Computed values

r²SCAN run on La-In compound La₂In (Pnma, No. 62), (0 1 0) slab, film thickness 8.3 Å finished: mean NN distance = 3.328 Å, film thickness measured between the outermost atomic centers = 5.865 Å, minimum atomic pair distance r_min = 3.172 Å